| Compound | System | Functional | Maximum W-F bond length within the adsorbate [angstrom] |
|---|---|---|---|
| WF6 adsorbed on Si-terminated tetragonal WSi2(112) precovered with 4.8 CH3 per nm² | 1.24 nm² cell | rev-vdW-DF2 | 1.89 |